Task: estimate the PET-OMat-S (machine-learned potential) result for Co3CuNi4 [P2/m, no. 10].
Answer: volume 10.9 Å3/atom

Task: estimate the r²SCAN result for BaPbRuGe2 [I4mm, no. 107].
Answer: DOS within ~0.2 eV of E_F 0.643 states/eV per atom